Computed values

| Formula | Symmetry | System | Method | Remark | Result |
|---|---|---|---|---|---|
| Mn at the coincidence interface of Ru(0001) with Ta-terminated WC-type TaN(0001) | - | substituting on the most open Ru site, one solute atom per 1.01 nm², matched at 16:13 surface cells, rotated by 13.9°, TaN strained by 2.2% and 2.2% | DFT-r2SCAN | not checked against measurements; an idealized interface, with no sites tried inside the TaN | E_seg vs. substitutional solute in bulk Ru (E_seg < 0: segregation favored) -0.09 eV |
| CCHCHCHCHCC* + O* -> CCHCHCCHCC* + OH* on Ru (10-15) | - | - | harmonic transition-state theory on optB88-vdW//rev-vdW-DF2 | the same calculation in rev-vdW-DF2 missed its lab check on barriers; the barrier may be far too high, as the path may not begin at the reactant's lowest pose | lg(kf/s⁻¹) at 200 °C, site-normalised, unit coverages -2.3; lg(kf/s⁻¹) at 300 °C, site-normalised, unit coverages 0.5; lg(kf/s⁻¹) at 400 °C, site-normalised, unit coverages 2.5; log10 of the reverse rate constant in s⁻¹ at 300 °C, per site at unit coverages 0.2 |
| YAl3N4 | Cm | Si on Al's site, an ordered alloy, on the 2a site with 4 N neighbours at a mean 1.96 Å, with the pure elements as reservoirs | r2SCAN with HSE06 band edges | not checked against measurements | E_form (EF at midgap) 0.33 eV; equilibrium charge state for a mid-gap Fermi level 1 e |
| NH3 on bare tetragonal rutile SnO2(110) | - | molecular adsorption, coverage 0.78 nm⁻² | rev-vdW-DF2//r2SCAN+rVV10 | depends on the slab's thickness | ΔE_ads (negative means binding) -1.74 eV |
| uncovered monoclinic ZrO2 (-111) | - | top Zr atom (originally bonded to 6 O) carrying 3 CH3COO (the surface has 3 H on its O atoms), 1.33 nm² slab cell | r2SCAN+rVV10 | a state may be metastable | Bader partial charge on the zirconium atom 2.72 e; total ligand charge by Bader partitioning -2.25 e; outward displacement of the Zr atom 0.10 Å; minimum bond length of the Zr atom to the surface 2.08 Å; remaining back-bond count of the Zr atom to the surface 5 |
| acid ionization C6H6N3⁺(aq) ⇌ H⁺(aq) + C6H5N3(aq) | - | ligand, in any protonation state: benzotriazole | ωB97M-V/SMD//B3LYP-D4 with no outer waters and a literature proton hydration energy | this method missed its lab check; the method's mean absolute error on like measurements is 3.0 log units | pKa (25 °C) -3.9; ΔrG° at 25 °C -22.5 kJ/mol |
| Cu | Fm-3m | solute Ag on the (111) surface, unreconstructed, with the A step (close-packed, with a square microfacet), on the vicinal (557) surface with terraces 12.4 Å wide, one Ag per 7.6 Å of step | r2SCAN+rVV10 on rescaled PBEsol geometries | not checked against measurements | energetic preference for the best step site over the best terrace site (positive for accumulation at steps) 0.19 eV; change in step line energy upon Ag segregation from the terrace to the step edge -26 meV/Å; log₁₀(θ_step/θ_terrace) for the most favorable step and terrace sites in the dilute Boltzmann limit at 25 °C 3.3; log₁₀(θ_step/θ_terrace) for the most favorable step and terrace sites in the dilute Boltzmann limit at 200 °C 2.1; log₁₀(θ_step/θ_terrace) for the most favorable step and terrace sites in the dilute Boltzmann limit at 400 °C 1.5 |
| the gas-phase reaction [Ga(NH2)]2 → 2 Ga(NH2) | - | - | a collision-limit estimate on ωB97M(2)//PBE0-D3(BJ) | not checked against measurements | upper-limit estimate of log10(k∞ / s⁻¹) at T = 200 °C 9.1; upper-limit estimate of log10(k∞ / s⁻¹) at T = 300 °C 10.6; upper-limit estimate of log10(k∞ / s⁻¹) at T = 400 °C 11.6 |
| Ta6Zn7 intermetallic | #166 | - | rev-vdW-DF2 | - | top of the phonon spectrum, neglecting LO/TO splitting 301 cm^-1; ZPE 0.028 eV per atom; S_vib at 298 K per mole of formula units 453.7 J/(mol K) |
| amorphous In-Ga-Zn oxide (In:Ga:Zn = 3:1:1) | - | In atom (bonded to 5 O; 3.33 Å from the defect) at interstitial H (charge -1; as H on metal; nearest metals In at 1.8 Å, Zn at 1.9 Å, Ga at 2.7 Å, In at 2.9 Å and In at 3.3 Å) | LAK on r2SCAN geometries | such values missed their lab check, which had only other elements; a learned potential made the glass; usually not the lowest form at this charge | ¹¹⁵In NQCC (C_Q) -105 MHz |
| O vacancy with added F near the amorphous SiO2/amorphous InGaZnO4 interface (model 2) | - | 3.4 Å from interface 2 on the amorphous InGaZnO4 side | DFT-HSE06 | one site in one model; not checked against measurements | dissociation energy for release of a free F atom, defect charge q = +1 in both initial and final states 5.77 eV; binding energy with respect to atomic F (positive = exothermic binding) at EF = EC of amorphous InGaZnO4 5.20 eV |
| amorphous HfO2 surface bearing 6.7 OH groups per nm² | - | reaction O-[C5H13O2Si]* + MoO2Cl2 → O-MoO2Cl* + [C5H13O2Si]Cl* at a full inhibitor layer of trimethoxy(propyl)silane (bound by Si(nPr)(OMe)3 + H* → SiC5H13O2* + CH4O; 2.5 per nm²), less one molecule per cell,, 10 Pa gas pressure, 1.19 nm² cell | transition-state theory on r2SCAN+rVV10 | not checked against measurements; one patch of a glass that a learned potential made; the product can fall back, so it assumes a further step that takes 1 s; with estimated vibrations | lg(r_net / s⁻¹) per site, competing pathways excluded, T = 250 °C -7.3; lg(r_net / s⁻¹) per site, competing pathways excluded, T = 400 °C -7.5; lg(r_net / s⁻¹) per site, competing pathways excluded, T = 550 °C -8.6 |
| layered hexagonal (held flat) AlN with Mg on 25% of the cation sites and Ta on 12.5% of the cation sites | - | clamped to the wurtzite phase's (0001) plane at 0% biaxial strain, one quasi-random Al30Mg12Ta6N48 cell | DFT-PBEsol | not checked against measurements | ΔE relative to the wurtzite film 195.8 meV per formula unit |
| amorphous InGaZnO_x (In/Ga/Zn molar ratio 5/1/3) | - | O vacancy (charge +1; the missing O was bonded to 3 In and 1 Zn; nearest metals Zn at 1.8 Å, In at 2.2 Å, In at 2.3 Å, In at 2.5 Å and In at 3.6 Å) | DFT-r2SCAN | not checked against measurements; a learned potential made the glass; it may ionize in a larger cell; this form is never the stable one in HSE06 | RMS field spread σB of the whole In, Ga and H EPR hyperfine pattern about its center of gravity 63.4 mT; standard deviation of the full EPR spectrum due to In, Ga and H hyperfine splittings excluding the largest-contributing nucleus 23.5 mT; spin participation ratio (as a fraction of a cell of about 170 atoms) 0.081 |
| polar orthorhombic (Pca21) HfO2 with N on 3.12% of the anion sites and F on 3.12% of the anion sites | - | stress-free, Hf32O60N2F2 cell | DFT (LDA) | not checked against measurements | unit-cell parameter a 5.182 Å; b-axis lattice parameter 4.984 Å; c 5.014 Å |
| reaction Mo((CH3)3CN)* → Mo(CH3C(CH2)(CH3)N)* + H* on Mo/N-terminated β-Mo2N(001) | - | - | harmonic transition-state theory on optB88-vdW//rev-vdW-DF2 | the same calculation in rev-vdW-DF2 missed its lab check on barriers | log10 of the reverse rate constant in s⁻¹ at 300 °C, per site at unit coverages 5.5 |
| Ta_5/O-TiN(111) (full O layer on the next N sites) | - | lowest-energy structure found, unreacted with the surface | RPBE | the same calculation in r2SCAN+rVV10 missed its lab check; a larger cell may hold a lower, longer shape; rests on an intact structure that is metastable against reacting with the surface; a cluster reacted with the surface in this method; an idealized termination; the flat form isn't level | energy gain per atom on clustering of isolated adatoms (positive if clustering is favorable) 0.00 eV; E_f/atom, referenced to the bulk metal 2.20 eV; per-atom atomization energy of the supported cluster, to free atoms and the bare surface 5.28 eV; energy cost of dividing into two surface-bound clusters with 3 and 2 atoms 2.96 eV |
| ALD surface step Co(CH3CH(CH3)NCHCHNC(CH3)CH3)* → Co* + CH3CH(CH3)NCHCHNC(CH3)CH3* on the Al/Co-terminated CoAl(110) slab | - | - | optB88-vdW//rev-vdW-DF2 | the same calculation in rev-vdW-DF2 missed its lab check; the saddle has no imaginary mode on a rigid slab; the program warned about an electronic state | activation energy from the adsorbed reactant 1.02 eV |
| gaseous trichloro(propyl)silane (Si(nPr)Cl3) | - | Si atom (bonded to C and 3 Cl), molecule in isolation | r2SCAN+rVV10 | - | internuclear distance of the silicon-carbon bond 1.85 Å; internuclear distance of the silicon-chlorine bond 2.04 Å |
| gas-phase ion-pair formation e⁻ + Ta(NtBu)H → TaH⁻ + NtBu⁺ (rearranged) + e⁻ | - | - | r2SCAN-D4//ωB97X-D3(BJ) | not checked against measurements; a ground state's spin is unsure; lacks the spin-orbit correction | 0 K thermochemical limit for the reaction 11.23 eV |
| amorphous InGaZnO_x (In/Ga/Zn molar ratio 2/2/1) | - | O atom (bonded to 1 In, 1 Ga and 1 Zn; 3.16 Å from the defect) at interstitial H (charge +1; as a hydroxyl; nearest metals Zn at 2.4 Å, Zn at 2.4 Å, In at 2.7 Å, In at 3.4 Å and Ga at 3.5 Å) | LAK on r2SCAN geometries | such values missed their lab check; a learned potential made the glass | ¹⁷O quadrupolar coupling constant C_Q 5.74 MHz |
| gaseous CuCl(C2H4)⁺ | - | doublet, cation of: chloro(ethylene)copper | ωB97X-D3(BJ) | - | zero-point energy EZP 1.486 eV; lowest harmonic vibrational wavenumber 35 cm^-1; highest harmonic frequency 3245 cm^-1 |
| amorphous-phase Ga2O3 | - | Ga atom (neighbours O at 1.85, 1.89, 1.95 and 2.02 Å; H at 1.64 Å; nearest metal Ga at 3.17 Å; 1.64 Å from the defect) at interstitial H (charge -1; as H on metal; nearest metals Ga at 1.6 Å, Ga at 1.7 Å, Ga at 2.5 Å, Ga at 2.6 Å and Ga at 3.2 Å) | DFT-r2SCAN | not checked against measurements; a learned potential made the glass; usually not the lowest form at this charge; without the cell's charged background, about 0.2 eV higher per unit of positive charge; with the core hole its sign may differ | initial-state Ga 1s core-level shift (CLS) from the mean Ga binding energy in the defect-free film -0.08 eV; initial-state chemical shift of the Ga 1s XPS binding energy from the same atom's defect-free value -0.19 eV |
| CoSi (cobalt monosilicide) | #198 | freestanding (111) thin film (t = 0.76 nm), Co-terminated upper face with the next Si layer 0.71 Å below the cut, dissimilar lower face, 12 atomic layers, I ∥ [1-21] at 300 K | PBEsol on rescaled r2SCAN geometries | not checked against measurements; functionals differ widely on its moments | ballistic conductance per unit width G/W 2.79 G₀/nm; ballistic conductance per unit area 0.285 ×10¹⁵ S/m²; conductance per unit cross section relative to bulk in the ballistic limit 3.71; ratio of electrical conductivity to that of the bulk for a common constant relaxation time 2.34; relative contribution of the majority spin channel to the total ballistic conductance 35 % |